Calculated properties

Be(OH)2 (space group Aea2, No. 41) by HSE06 hybrid DFT -> calculated Eg^dir 7.61 eV
Li3AgCl4 (space group R3m) by r2SCAN meta-GGA -> net magnetic moment μ 0.00 Bohr magnetons per atom
Al2TeS2 (space group I41md, No. 109), substitutional P impurity at the S site by r2SCAN+rVV10, against HSE06's band edges -> donor level below the CBM 3.32 eV, EA − EV 0.84 eV, ionization energy of the deepest defect level, measured from the nearer band edge 0.84 eV
GaAs doped to 10^20 cm⁻³ with beryllium and grown at 900 °C with the anion chemical potential a fraction 0.7 of the way from the anion-poor to the anion-rich limit by our DFT code (r2SCAN) (remark: in holes, at the solubility limit) -> log10 of the doping limit in cm⁻³ 20.64
Si: the Si(001) surface with 1 F added and 3 Si removed, structure cd9e57 by our DFT code (PBEsol) -> E − E_start -0.89 eV
CuI–20% CuBr solid solution with 10^16.5 cm⁻³ S doping, grown at 350 °C (anion share 0.74) by HSE (33% exact exchange) defect energies in mass action -> common logarithm of the number of holes per cubic centimeter 19.83, log10 of the compensating charge density in cm⁻³ 14.22, common logarithm of the solubility per cubic centimeter 18.16, supersaturation in energy terms -0.205 eV
Ca3AlN3 (space group P63/m) by r2SCAN meta-GGA -> cell volume per atom 16.0 Å^3/atom
InP/GaIn3As3Sb (cation first, ε = −1.2% in GaIn3As3Sb) by VASP (PBE) (remark: positive if it keeps its carrier in the second material) -> valence band discontinuity 0.472 eV, CBM offset 0.467 eV
SbAsSe3 (space group P21/c, No. 14) by HSE06 hybrid DFT -> calculated energy band gap 1.76 eV
ZnO, doped with 10^20.2 cm⁻³ Li, grown at 1300 °C with anion share 1 and 10^0 bar of hydrogen by VASP (PBEsol) (remark: hydrogen from H2 or its compound with the anion, whichever gives it the lower chemical potential) -> Fermi level at room temperature 0.0475 eV, acceptor transition level relative to the VBM 0.234 eV, log10 of the compensating charge density in cm⁻³ 15.42, common logarithm of the solubility per cubic centimeter 21.48, supersaturation in energy terms -0.772 eV
Al2O3: the α-Al2O3(0001) surface with 1 C, 1 F, 1 O and 1 H added, structure 200db0 by our DFT code (PBEsol) -> E − E_start -1.01 eV
Ca6ZrO8 (space group Fm-3m) by r2SCAN meta-GGA -> E_f -3.33 eV atom⁻¹